Calculations on Ag$_{3}$Ca$_{3}$PAs$_{2}$ (space group P$\bar{6}$) with r2SCAN+D3(BJ)-ATM yield a calculated band gap of 0.0 eV. With PBE, we obtain for ReNa2Se4 (space group P-62m) a ΔE$_{f}$ of -0.4 eV atom⁻¹. With r²SCAN, we obtain for TiMn3O6 (space group R3) (remark: doubtful: it includes the strain energy of another functional's geometry) a ΔE$_{f}$ of -2.5 eV atom⁻¹. Calculations on silver selenide (Ag$_{2}$Se) (space group Fm$\bar{3}$m) with PW91 yield an incompressibility of 61 GPa. With PBE, we obtain for ZnCuSSe (space group P3m1) an electronic DOS in a window of about ±0.2 eV centered on the Fermi energy of 0.485 states/eV per atom and an average Fermi velocity of 3.853 10⁵ m/s. With LDA, we obtain for ZrTiO4 (space group I-4m2) (-1% biaxial strain in the (001) plane) a volume per atom of 12 Å3/atom. Calculations on PbSiP$_{2}$ (space group R3m) (at 3 GPa) with rev-vdW-DF2 yield a lattice constant a of 3.683 Å, a c of 24.59 Å, a theoretical density of 5.125 g/cm^3, an average distance from each atom to its closest neighbor of 2.336 Å, a d$_{min}$(Si–first shell) of 2.193 Å and a distance from Si to its farthest first-shell neighbor of 2.327 Å. Experiment gives unstrained CdS (hawleyite, F-43m) a refractive index of 2.5 (at 589 nm). Experiment gives unstrained CdS (zincblende, F-43m) an electronic permittivity of 5.27. With PBEsol, we obtain for cubic CdS (space group F$\bar{4}$3m) (+2% uniaxial strain along [001], other dimensions held) (remark: doubtful) a mean clamped-ion dielectric constant of 6.536 and a n$_{avg}$ (long-wavelength limit, mean over directions) of 2.557.